- slab model of the tetragonal Hf0.5Zr0.5O2 (001) surface (P42/nmc, free-standing, 8 cation layers), 2 H2O adsorbed on each side of the slab per 26 Å² cell, Hf and Zr on alternating planes, indexed to a 3.6 × 3.6 × 5.2 Å bulk cell: HSE06 on r2SCAN+rVV10 geometries (remark: the same calculation in r2SCAN+rVV10 missed its lab check; it may have no barrier to the lower form; only metastable) surface energy per unit area (mean of both faces, relative to the crystal and free H2O at 0 K) 0.12 J/m^2, integral adsorption energy per H2O, starting from the uncovered film (negative for exothermic uptake) -0.948 eV